DFT results

* Pb₆S₅Te (space group C2/m): hybrid DFT (HSE06) average Pb-site bond length (6 nearest neighbors) 3.037 Å
* Pb₂TeSe₆ (space group C2/m): r2SCAN+rVV10 average Pb-site bond length (6 nearest neighbors) 3.075 Å
* ordered SrPb₂Te₂.₅S₀.₅ (space group C2/m): hybrid DFT (HSE06) average Pb-site bond length (6 nearest neighbors) 3.229 Å
* YAgPb₂S₄ (space group P2/m): DFT (r2SCAN) average Pb-site bond length (6 nearest neighbors) 2.973 Å
* Pb₂S₃ (space group C2/m): r2SCAN+rVV10 average Pb-site bond length (6 nearest neighbors) 2.967 Å
* VPb₂I₆ (space group C2/m): r2SCAN+rVV10 average Pb-site bond length (6 nearest neighbors) 3.212 Å